DFT results

| compound | symmetry | case | method | remark | result |
|---|---|---|---|---|---|
| an isolated pair of neutral Si and Cl atoms | - | lowest electronic state found, relative to the separate atoms | scalar-relativistic LDA | not checked against measurements | interatomic potential energy U(r) at r = 0.4 Å 1141.8 eV; interatomic potential energy U(r) at r = 0.45 Å 828.7 eV; interatomic potential energy U(r) at r = 0.5 Å 611.5 eV; interatomic potential energy U(r) at r = 0.6 Å 354.3 eV; interatomic potential energy U(r) at r = 0.7 Å 221.1 eV; interatomic potential energy U(r) at r = 0.8 Å 146.1 eV |
| amorphous Si3N4 with 4.3 NH2 and 4.3 NH per nm² | - | reaction N-H* + Ru(EtCp)2 → N-Ru(EtCp)* + EtCpH (Ru(EtCp)2 = bis(ethylcyclopentadienyl)ruthenium) at a full inhibitor layer of trichloro(propyl)silane (bound by Si(nPr)Cl3 + H* → SiC3H7Cl2* + HCl; 2.6 per nm²), 1.16 nm² cell | rev-vdW-DF2//r²SCAN+rVV10 | not checked against measurements; its edge-sharing tetrahedra may be unusually reactive; one patch of a glass that a learned potential made; the slab has a lower form | adsorbed-product state energy with respect to the isolated reactants 2.14 eV; net reaction energy with reactants and products at infinite separation 2.30 eV |
| a free-standing (010) film of 4 cation layers cut from polar orthorhombic (Pca21) ZrO2 | - | polar axis c, bare | r²SCAN+rVV10 | the same calculation in HSE06 missed its lab check; the k-mesh can miss a band edge | ionisation energy from the bulk band edge (mean of both faces) 7.63 eV |
| gas-phase reaction NH3 + Si(OCH3)(OSiH3)3 → CH3OH + Si(NH2)(OSiH3)3 | - | second reactant: a molecular model of a methoxy group; surface modeled: silica | PW6B95-D3(BJ)//ωB97X-D3(BJ) | not checked against measurements | enthalpy barrier at 298 K with respect to the free reactants on the singlet potential energy surface 118.0 kJ mol⁻¹ |
| the gas-phase dissociative ionization e⁻ + YCl2(SMe) → YCl2⁺ + SMe + 2 e⁻ | - | - | r²SCAN-D4//ωB97X-D3(BJ) | not checked against measurements | 0 K thermochemical threshold energy 10.22 eV |
| Rh(111) with 6.0 Cl per nm² on its terrace | - | etch step *RhCl2 + *Cl → RhCl3(g) (the Rh is an adatom, and takes Cl from the terrace), 0.99 nm² cell | rev-vdW-DF2//r²SCAN+rVV10 | not checked against measurements; another form of the site takes a further ligand with no barrier; its electronic state is in doubt; r2SCAN+rVV10's magnetism here may be an artefact; the open-shell product is less sure | max_(i<j) (E_j − E_i) along the reaction path, including desorption 3.61 eV |
| gas-phase reaction GeCl(NH2)3 → GeCl(NH2)2 + NH2 | - | - | a collision-limit estimate on r²SCAN-D4//PBE0-D3(BJ) | not checked against measurements | upper bound on log10(k∞/s⁻¹) at 200 °C -18.0; upper bound on log10(k∞/s⁻¹) at 300 °C -11.6; upper bound on log10(k∞/s⁻¹) at 400 °C -7.1 |
| interstitial H in a-InGaZnO₄ cooled at a rate of 3 K ps⁻¹ | - | 168-atom sample no. 8 | HSE06 + transition-state theory with r²SCAN prefactors | a learned potential made the glass; the activation energy is too high, to judge by measurements | Arrhenius E_a of defect diffusivity D, charge +1, 100–400 °C 1.29 eV; Arrhenius pre-exponential of the diffusivity as log10(D_0 in cm²/s), q = +1, T = 100–400 °C -1.6 |
| (CH3)3CNH2 adsorbed on Mo(111) | - | - | rev-vdW-DF2 | - | ΔZPE of adsorption 0.04 eV; net Bader charge of the adsorbate 0.00 e; ΔWF on adsorption, 1.2 nm² per adsorbate -0.77 eV; highest unscaled harmonic adsorbate frequency ω_max 3333 cm⁻¹ |
| gas-phase dissociative ionization e⁻ + PH2(tBu) → PH2 + tBu⁺ + 2 e⁻ | - | - | B2GP-PLYP-D3(BJ)//ωB97X-D3(BJ) | not checked against measurements | 0 K thermochemical threshold energy 9.41 eV |
| F atom loss from gaseous RhF₃ to form RhF₂ | - | - | r²SCAN-D4//ωB97X-D3(BJ) | not checked against measurements | bond dissociation energy at 0 K 3.09 eV |
| β-Ga₂O₃ | No. 12 | gallium-site zinc, in its lowest form at each charge | DD-r²SCAN | the supercell may bias an open shell's anisotropy; not checked against measurements | lowest eigenvalue of the elastic dipole tensor in charge state 0 (positive for lattice expansion) 4.0 eV; intermediate eigenvalue of the elastic dipole tensor in charge state 0 (positive for lattice expansion) 5.0 eV; elastic dipole tensor, max. principal value (q = 0, > 0 for expansion) 5.2 eV |
| zinc-blende BP | No. 216 | phosphorus-site oxygen | HSE06 hybrid DFT | this method missed its lab check | trap level E_t − E_v (1+/0) 0.76 eV; donor ionization energy (1+/0) 1.20 eV; acceptor ionization energy (0/1−) 1.82 eV; trap depth E_c − E_t (0/1−) 0.14 eV |
| bare Cu(111) | - | reaction MoO2Cl2 → MoO2Cl* + Cl* (dissociative adsorption), 0.88 nm² cell | r²SCAN+rVV10 | the saddle covers only a later part of the step | ΔZPE of the activation barrier, relative to the path's initial state -0.01 eV; ZPE correction to the transition state energy, referenced to the separated reactants -0.01 eV |
| m-HfO₂ | - | hafnium-site aluminum complexed with a missing oxygen atom, charge +1, on the O site with 3 Hf at 2.04 to 2.14 Å, atom: Hf with 6 O at 2.02 to 2.20 Å, 2.3 Å from the defect | PBEsol ΔSCF on r²SCAN geometries | such values missed their lab check, which had only other elements; the frozen core may make Hf's shifts 10 to 20% too large | Hf 4f BE shift vs. pristine crystal 0.43 eV |
| GaAs(110), with one OH on each top Ga and one H on each top As | - | etch step *Ga + *OH + HF(g) → *Ga-F + H2O(g) (HF turning OH into H2O), 1.35 nm² cell | RPBE//r²SCAN+rVV10 | not checked against measurements; the surface is metastable, as it has a lower form | activation energy E_a, referenced to the adsorbed state 0.55 eV; TS energy relative to separated reactants 0.05 eV; reverse barrier from the adsorbed products 0.36 eV; max_(i<j) (E_j − E_i) along the reaction path, including desorption 0.55 eV |
| CH₃C(O)NCH* on Ir(111) | - | - | rev-vdW-DF2 | - | C–O bond length in the adsorbate 1.26 Å |
| an isolated pair of neutral Ni and Br atoms | - | lowest electronic state found, spin-unrestricted | scalar-relativistic r²SCAN | - | ⟨S²⟩ value at R = 0.6 Å 0.75; ⟨S²⟩ value at R = 0.7 Å 0.76; ⟨S²⟩ value at R = 0.8 Å 0.76; ⟨S²⟩ value at R = 0.9 Å 0.75; ⟨S²⟩ value at R = 1 Å 0.76; ⟨S²⟩ value at R = 1.1 Å 0.75 |
| (110)-oriented germanium in which every top surface atom carries one H atom | - | etch step (*Ge)(*GeH)2GeF + HF(g) → (*Ge)(*GeH)GeF2 + *GeH2 (HF breaking the Ge-Ge chain bond), 1.36 nm² cell | RPBE//r²SCAN+rVV10 | not checked against measurements | reactant adsorption energy (negative if bound) -0.22 eV; reaction energy from separated reactants to product 0.96 eV |
| the gas-phase reaction Ta2F10 → 2 TaF5 | - | - | ωB97M-V//PBE0-D3(BJ) | not checked against measurements | 298 K dissociation enthalpy 109.3 kJ mol⁻¹ |
| formation of MoO(OH)Cl₃ from MoO₂Cl₂ and HCl via gas-phase addition | - | - | ωB97X-D3(BJ) | - | Hirshfeld charge of the molybdenum atom in the product 0.88 e |
| the aqueous half-reaction [MoO2(OH)2(H2O)] + H⁺ + e⁻ ⇌ [MoO(OH)3(H2O)] | - | - | PBE0-D3(BJ)/SMD//B3LYP-D4 with no outer waters | the same calculation in ωB97M-V/SMD missed its lab check; the method's mean absolute error on like measurements is 0.38 V | standard half-cell reduction potential versus SHE 0.06 V |
| aqueous conversion of [Ni(C4H4O5)(H2O)5] (octahedral, triplet, ligand bound by 1 carboxyl O, protonated at alcohol O) to [Ni(C4H4O5)(H2O)4] (octahedral, triplet, ligand bound by 1 alcohol OH and 1 carboxyl O, protonated at coordinated alcohol O) | - | balanced by liquid water; ligand, in any protonation state: L-malate | LC-ωPBE-D3(BJ)/SMD//B3LYP-D4 with no outer waters | not checked against measurements | ΔG° at 25 °C 1.3 kJ mol⁻¹ |
| an adlayer of SiCl on Si-terminated hexagonal MoSi2(10-11) | - | 1.07 nm² cell | r²SCAN+rVV10//rev-vdW-DF2 | not checked against measurements; at best metastable in rev-vdW-DF2 | average formation energy ΔE_form per adsorbed species at 11.2 adsorbates/nm², with gaseous SiH₄, HCl and H₂ as references -0.84 eV |